trigonal CNb2Se2 (space group No. 164) by RPA@r²SCAN → E_form -0.89 eV/atom
orthorhombic C5H3I2N (space group No. 42) by r²SCAN+rVV10 → E_form 0.04 eV/atom